Computed values

Compound; System; Method; Remark; Result
a-InGaZnO4 (low density, 4.75 g/cc); "O atom (bonded to 1 In and 2 Zn; to 2 In and 2 Zn without the defect; 3.48 Å from the defect) at an O vacancy (charge 0; the missing O was bonded to 2 In and 1 Zn; nearest metals In at 1.8 Å, Zn at 2.2 Å, In at 2.5 Å, Ga at 3.3 Å and In at 3.6 Å)"; HSE06 on r2SCAN geometries; "such values missed their lab check; a learned potential made the glass; includes a lasting rearrangement of the glass"; quadrupole coupling C_Q of ¹⁷O 5.23 MHz
non-crystalline SiO2 with 4.1 surface OH groups per square nanometer; inhibitor layer of 1-hexyne (bound by BuCCH + H* → C6H11*), 1.45 nm² cell; optB88-vdW//r2SCAN+rVV10; "r2SCAN+rVV10 missed its lab check on layers' densities and losses; one patch of a glass that a learned potential made; the slab has a lower form; this layer may not form"; "reaction energy per added molecule (from 0 to 0.7 per nm²) -2.04 eV; reaction energy per added molecule (from 0.7 to 1.4 per nm²) -1.58 eV; reaction energy per added molecule (from 1.4 to 2.1 per nm²) -1.93 eV; reaction energy per added molecule (from 2.1 to 2.8 per nm²) -1.76 eV; reaction energy per added molecule (from 2.8 to 3.4 per nm²) -1.66 eV; reaction energy per added molecule (from 3.4 to 4.1 per nm²) -1.19 eV"
elementary step CHC* → C2* + H* on O-covered Ru(0001) with 3.9 preadsorbed O atoms per nm²; 1.02 nm² cell; rev-vdW-DF2; not checked against measurements; reaction energy (each species adsorbed separately) 0.75 eV
gas-phase dissociative ionization e⁻ + AlCl(NMe3) → Al(NMe3)⁺ + Cl + 2 e⁻; -; CCSD(T)//ωB97X-D3(BJ); not checked against measurements; thermochemical threshold energy at 0 K 9.79 eV
HfF4 in amorphous form; reaction Hf* + 4 F* + 2 Hhfac(g) → Hf vacancy + HfF2(hfac)2(g) + 2 HF(g) at a top Hf atom (originally bonded to 6 F), 1.39 nm² cell; ωB97M-V//r2SCAN+rVV10; "r2SCAN+rVV10 missed its lab check on which materials etch; one site of one small amorphous model"; overall reaction energy per atom removed 2.42 eV
Cu adatom on Ir(110); -; DFT-PBEsol; -; energy change on exchange with a surface atom 0.713 eV
AlHCl2* dissociation to AlHCl* + Cl* on the (110) face of the γ phase of TiAl, Al-terminated; -; harmonic transition-state theory on optB88-vdW//rev-vdW-DF2; the same calculation in rev-vdW-DF2 missed its lab check on barriers; "log10 of the forward rate constant in s⁻¹ (200 °C) 9.0; log10 of the forward rate constant in s⁻¹ (300 °C) 9.7; log10 of the forward rate constant in s⁻¹ (400 °C) 10.2; log10 of the backward rate constant in s⁻¹ (300 °C, per site at unit coverages) 11.7; log10 of the reaction probability per collision from the gas (300 °C) 0.0"
gas-phase dissociation SiCl(OMe)2⁻ → SiCl(OMe)⁻ + OCH3; -; ωB97M-V//ωB97X-D3(BJ); not checked against measurements; dissociation energy at 0 K 4.50 eV